First-principles data

| compound | symmetry | theory | DOS(EF) [per eV per atom] |
|---|---|---|---|
| Ag2Pd3Ca8 | #65 | r2SCAN meta-GGA | 0.43 |